Simulation summary

formula & symmetry & case & method & result \\
\hline
Ti2TaNi6Pt3 & Pmm2 & - & LDA & cell parameter a 3.714 angstrom; unit-cell parameter b 3.725 angstrom; c-axis lattice parameter 10.80 angstrom \\
GaInO$_3$ & R3c, rhombohedral & - & PBE & cell parameter a 5.324 angstrom; c-axis lattice parameter 14.02 angstrom \\
lead sulfide (PbS) & R3m, rhombohedral & - & PBEsol & cell parameter a 16.70 angstrom; c-axis lattice parameter 10.22 angstrom \\
MgCaO2 & R-3m & - & PBEsol & cell parameter a 3.184 angstrom; c-axis lattice parameter 15.61 angstrom; density ρ 3.502 g cm⁻³; average nearest-neighbour interatomic distance 2.220 angstrom; separation of the closest pair of atoms 2.186 angstrom \\
PbSi$_4$C$_5$ & I$\bar{4}$, tetragonal & - & r2SCAN & cell parameter a 7.136 angstrom; c-axis lattice parameter 4.539 angstrom \\
SrCa$_3$Hg$_2$Sn$_2$ & P$\bar{4}$m2, tetragonal & - & PBE & cell parameter a 5.535 angstrom; c-axis lattice parameter 7.733 angstrom \\
Li2NbAsO6 & R3 & - & PBEsol & cell parameter a 5.050 angstrom; c-axis lattice parameter 13.97 angstrom \\
Zr$_2$CN & P$\bar{3}$m1, trigonal & P$_{C}$ (site 2 of 2), 1 in 9 & PBE & cell parameter a 3.320 angstrom; c-axis lattice parameter 16.21 angstrom; average distance from the dopant site to its 6 nearest neighbors 2.487 angstrom; relative change in volume per atom 2.136 % \\